DFT results

When rhombohedral ordered Ta0.2Nb0.8C (#166) (+1.5% shear strain between [11-20] and [0001]) is calculated with PET-OMat-S (machine-learned potential) (remark: doubtful), the energy relative to the unstrained structure is 1.550 meV/atom and the shear stress is 2.894 GPa.

When cubic ordered AlP0.5As0.5 (#216) is calculated with DFT-PBEsol, the volume per atom is 22 Å^3/atom.